Calculated properties

Compound & System & Functional & Remark & Result \\
\hline
interstitial C defect in the near-interface region of a SiO2/4H-SiC(1-100) stack & 1.0 Å into the amorphous SiO2 from interface 2, bonded to 1 C + 3 Si at charge +2, bonded to 1 C + 2 Si at charge -2 & r2SCAN & one site in one model; a metastable level in HSE06; its depth differs with its charge; the same calculation in HSE06 missed its lab check & +2/+1 trap level above the valence band edge of 4H-SiC 0.01 eV \\
OH-terminated amorphous Al2O3 (7.2 OH nm⁻²) & C atom (in a molecule with no bond to the surface; bonded to 2 H and 2 C; one of 2 alike) of intact adsorbed tricarbonyl(1,3-cyclohexadiene)ruthenium, coverage 0.90 per nm² & r²SCAN ΔSCF on r²SCAN+rVV10 geometries & not checked against measurements; one small patch, and a learned potential made the glass; the surface is metastable, as it has a lower form & core-level C 1s binding-energy shift (relative to C bonded to 2 H and 2 C in gaseous Ru(chd)(CO)3) -0.64 eV; initial-state part of the C 1s shift (relative to C bonded to 2 H and 2 C in gaseous Ru(chd)(CO)3) 0.09 eV; final-state (screening) part of the C 1s shift (relative to C bonded to 2 H and 2 C in gaseous Ru(chd)(CO)3) -0.73 eV \\
amorphous indium-zinc oxide (1:5 In:Zn) & O vacancy holding two H (charge +2) & r2SCAN & not checked against measurements; a learned potential made the glass; without the cell's charged background, about 0.2 eV higher per unit of positive charge; with the core hole its sign may differ; some sites include a lasting rearrangement of the glass & initial-state O 1s ⟨E_B(with defect) − E_B(without defect)⟩ over the same non-OH O atoms within 4 Å of the defect (average of 6 sites) 0.10 eV; initial-state O 1s core-level shift (CLS) in binding energy, averaged over non-OH O within a 4 Å radius of the defect versus the same atoms in the pristine host, lowest among 6 defect sites 0.04 eV; initial-state O 1s binding energy shift (averaged over non-hydroxyl O within 4 Å of the defect, relative to the same atoms in the defect-free structure, maximum of 6 sites) 0.17 eV \\
(Bi, Sc) co-substituted perovskite BaTiO3 (2 Bi on Ba sites and 2 Sc on Ti sites per 8 formula units) & one quasi-random cell, stress-free, space group Cm, pseudocubic axes a ≤ b ≤ c, single domain at 0 K and fixed strain & LDA & the same calculation in r2SCAN+rVV10 missed its lab check; the cell is polar, so this may be a frozen ferroelectric's response & smallest eigenvalue of the static dielectric tensor 22.6; principal static dielectric constant ε_2 (ε_1 ≤ ε_2 ≤ ε_3) 54.6; highest principal value of the static permittivity tensor 99.0 \\
Si & Bi_Si–Au_Si, charge +1, spin 3/2, about C3v symmetry, nucleus: Bi with 3 Si at 2.62 Å and 1 Au at 2.75 Å, part of the defect, 2.75 Å from the atom with the most spin & r²SCAN on HSE06 geometries & the ground state is unsure; the isotropic part lacks core polarization & A_iso(²⁰⁹Bi) 641 MHz; b for ²⁰⁹Bi (A∥ = a + 2b) 75.5 MHz \\
Bi_4/GaN(10-10) (clean surface) & lowest flat-lying form & r²SCAN+rVV10 & - & r_min(Bi-Bi) within the cluster 3.08 Å; shortest bond length to surface N 2.27 Å; total Bader charge of the cluster 1.12 e; net Hirshfeld spin moment of the cluster 0.0 μB; cluster/support interaction energy with the isolated cluster kept at its adsorbed geometry (positive for attraction) 8.08 eV \\
amorphous SiO2 with a surface F coverage of 4.1 nm⁻² & etch step (*O)SiF3 + H(g) → *OH + SiF3(g) (H• breaking the last Si-O back bond, from the O side; once the site has reacted with 1 HF), at a site with one Si that starts bonded to F at 1.56, F at 1.57, F at 1.57 and O at 1.61 Å, whose 1.61 Å bond breaks, 1.45 nm² cell & HSE06-D3(BJ)//r²SCAN+rVV10 & one edge is a state of the slab's back; one patch of a glass that a learned potential made; one site of one small amorphous model; the surface is metastable, as it has a lower form & computed HOMO–LUMO gap of the thin slab before the step, including surface states 7.62 eV; slab valence band maximum (VBM) including surface states, relative to vacuum, before reaction -9.85 eV; vacuum-aligned LUMO level of the starting slab -2.23 eV; computed thin-slab band gap including surface states after the reaction step and removal of any gaseous product 7.56 eV; vacuum-aligned highest occupied level of the product slab, free of gaseous products -9.90 eV; bottom of the slab's unoccupied states relative to vacuum at the end of the step, with any evolved gas removed -2.33 eV \\
Ti substituting for Al at the Σ5 (310)[001] symmetric tilt grain boundary in θ-CuAl2 & 2.2 solute atoms per nm² & r²SCAN + Landauer transport & this method missed its lab check on pure metals' clean boundaries; may include another fault beside the boundary; may not be converged & added area-specific resistance vs. the undoped boundary 0.331 fΩ m²; area-specific resistance 0.833 fΩ m²; average reflection probability R 43.5 %; specific Landauer conductance (per unit area) 0.5221 ×10¹⁵ S/m² \\